First-principles data

Rb2GeS3 (C2/m) was studied in r²SCAN, where its net spin moment equals 0.00 μB/atom.